Q: What does LDA give for ordered BiSbS1.5Se1.5 in Cm?
A: The enthalpy of formation is -0.27 eV per atom.

Q: What does LDA give for the (010) face of ordered Sr0.6Ca0.4O in C2/m (t_film = 3.5 Å)?
A: The E_vac − E_VBM is 3.73 eV.